Simulation summary

| formula | case | theory | atomic charge of Rh in the first reactant from Hirshfeld population analysis [e] | r(N-O) for the reacting bond of reactant 2 [Å] | Mayer bond order in reactant 2 of the N–O bond involved in the reaction | q(N) (Hirshfeld, reacting atom of reactant 2) [e] |
|---|---|---|---|---|---|---|
| gas-phase oxygen transfer Rh(hfac)(CO)2 + N2O → RhO(hfac)(CO)2 + N2 | hfac: hexafluoroacetylacetonate | ωB97X-D3(BJ) | 0.25 | 1.18 | 1.74 | 0.22 |